Lu2MoWN6 [R3] | r²SCAN (remark: doubtful: two programs disagree under PBEsol) | optical extinction coefficient at a wavelength of 589 nm 0.981
Au2CdSiS3Se [Cm] | PBEsol (remark: doubtful: two programs disagree under PBEsol) | optical extinction coefficient at a wavelength of 589 nm 0.542
P4Se2S3 [C2/c] | HSEsol (remark: doubtful) | optical extinction coefficient at a wavelength of 589 nm 0.532
In5GaP3Sb3 [Pmm2] | SCAN0 (remark: doubtful) | optical extinction coefficient at a wavelength of 589 nm 0.368
Nb3MoC2N2 [P3m1] | r²SCAN (remark: doubtful: two programs disagree under PBEsol) | optical extinction coefficient at a wavelength of 589 nm 2.194
Pb3CdSe4 [Amm2], pressure: 2 GPa | rev-vdW-DF2 (remark: doubtful) | optical extinction coefficient at a wavelength of 589 nm 2.367
Zn8SeTe7 [Pmm2] | HSE06 (remark: doubtful) | optical extinction coefficient at a wavelength of 589 nm 0.015 | optical extinction coefficient at a wavelength of 193 nm 2.198
TiCoGe [P-62m], pressure: 10 GPa | r²SCAN (remark: doubtful: two programs disagree under PBEsol) | optical extinction coefficient at a wavelength of 589 nm 3.517